First-principles data

Task: estimate the r²SCAN+rVV10 result for the etch step Cl2(g) → Cl (on 1 Hf and 1 O) + Cl (on 2 Hf), with the surface's Hf-O formed, and Hf-O parted (Cl2 breaking its Cl-Cl bond) on bare (001) surface of monoclinic HfO2 (in-plane supercell area: 1.06 nm2) (remark: the surface is metastable, as it has a lower form).
Answer: zero-point energy contribution to the adsorption energy prior to reaction 0.03 eV and ΔE_ZPE for the reaction, from isolated reactants to product 0.03 eV

Q: What does LAK on r²SCAN geometries give for a Ga atom (bonded to 5 O; 3.58 Å from the defect) at an O vacancy with one H 2.6 Å away (charge -1; as H on metal; the missing O was bonded to 1 In and 2 Ga; the metals nearest to the vacant site are Ga at 1.4 Å, In at 1.9 Å, Ga at 2.1 Å, Zn at 3.1 Å and Ga at 3.4 Å) in amorphous In-Ga-Zn oxide (In:Ga:Zn = 1:4:1) (remark: such values missed their lab check; a learned potential made the glass; metals trap two of the electrons, and in HSE06 such forms are almost never as stable as charge +1)?
A: The ⁷¹Ga quadrupolar coupling constant C_Q is -27.5 MHz.